Computed values

| Crystal | Symmetry | Case | Theory | Polarised reflectance contrast ΔR at 555 nm [points] |
|---|---|---|---|---|
| OsAgO$_{3}$ | Fd-3m | wavelength: 555, thickness: 200 | PBEsol | 0 |
| Sc$_{2}$Dy$_{3}$S$_{6}$ | C2/m | wavelength: 555, thickness: 200 | PBEsol | 4 |
| Nb$_{16}$Ac$_{2}$Ba$_{5}$O$_{40}$ | Pm | wavelength: 555, thickness: 200 | r2SCAN | 11 |